Task: estimate the r2SCAN meta-GGA result for AcVO$_3$ (Pm$\bar{3}$m).
Answer: net moment 0.00 μB per atom

Q: What does r2SCAN meta-GGA give for Hf$_5$Si$_3$B (11$\bar{2}$0) (P6$_3$/mcm)?
A: The surface energy is 2.16 J/m².

Q: What does r2SCAN+U give for ZnNi$_2$SeO$_6$ (R$\bar{3}$)?
A: The energy of formation is -1.07 eV per atom.

Q: What does linear response in r2SCAN give for Sc$_3$GaO (Pm$\bar{3}$m) (spin-orbit: if heavy)?
A: The electron-phonon coupling λ is 0.38.

Task: estimate the RPBE result for SrMg$_3$Cd$_2$ (P6/mmm) (compare: mixture).
Answer: volume in RPBE 27.94 Å³ per atom and formation energy in RPBE -0.175 eV per atom

Task: estimate the r2SCAN meta-GGA result for the (01-14) surface of Na2Sr2N (P-3m1).
Answer: surface energy 0.34 J/m²

Q: What does HSE06 hybrid DFT give for HgAl$_2$Sb$_2$Te (Imm2)?
A: The calculated least direct gap is 1.47 eV.

Q: What does r2SCAN meta-GGA give for Sc$_4$GeS$_3$ (R$\bar{3}$m)?
A: The net moment is 0.00 μB per atom.